DFT results

Calculations on the (100) facet of Pt2Bi5 (space group C2/c) with r2SCAN+rVV10 yield a surface energy σ of 0.66 J m-2.
With r2SCAN+rVV10, we obtain for the (111) surface of RbSH (space group P21/m) a surface energy σ of 0.23 J m-2.
With r2SCAN, we obtain for the (01-13) facet of Ta4W2Mo3 (space group P-3m1) a surface energy σ of 3.04 J m-2.
Calculations on the (01-15) facet of CdGaSbS (space group R3m) with r2SCAN (remark: may be polar) yield a surface energy σ of 0.65 J m-2.
Calculations on the (120) surface of Lu15AlO16Se8 (space group Cm) with r2SCAN yield a surface energy σ of 0.74 J m-2.
With r2SCAN, we obtain for the (010) facet of Er2Co2Sn (space group Cmmm) a surface energy σ of 1.31 J m-2.
With r2SCAN, we obtain for the (0001) surface of NaAg5 (space group P6/mmm) a surface energy σ of 0.83 J m-2.
Calculations on the (001) facet of Cs2AgTaS4 (space group Fddd) with r2SCAN yield a surface energy σ of 0.12 J m-2.
Calculations on the (10-17) surface of AuTi5N4 (space group P63/mmc) with r2SCAN yield a surface energy σ of 2.10 J m-2.
With r2SCAN, we obtain for the (11-1) facet of ordered Hf0.25Zr0.75O2 (space group P1) a surface energy σ of 1.37 J m-2.
With r2SCAN, we obtain for the (021) facet of LaRuSn2 (space group Cmcm) a surface energy σ of 0.91 J m-2.
With r2SCAN, we obtain for the (01-11) surface of Ti8In4CN3 (space group P-3m1) a surface energy σ of 1.73 J m-2.